Pt9Zn2Ga [P4/mmm]
functional: r2SCAN
lightness in the CIE L*a*b* color space: 84
color coordinate a*: -6
yellowness (b*): 1
metric chroma C*<sub>ab</sub>: 6